DFT results

We ran r²SCAN on the oxygen-vacancy–hydrogen complex near the interface of m-HfO2(001) grown on a-SiO2 (within monoclinic HfO2, 5.9 Å away from interface no. 1) (remark: one site in one model; includes a wider rearrangement of the stack; its depth differs with its charge; the same calculation in HSE06 missed its lab check) and found that its ε(+1/-1) − E_VBM (monoclinic HfO2) is 4.39 eV.